DFT results

crystal; space group; functional; remark; mixing energy relative to Ru2CuAl3 and Pt2CuAl3 in the P4/mmm structure [meV per atom]
RuPtCuAl3; I4/mmm, No. 139; r2SCAN; doubtful: the cell and its end members may not have kept one structure; -43.23
RuPt3Cu2Al6; I4mm, No. 107; optB86b-vdW; doubtful: it includes the strain energy of another functional's geometry; -11.45
Ru3PtCu2Al6; I4mm, No. 107; HISS; doubtful: the cell and its end members may not have kept one structure; -30.96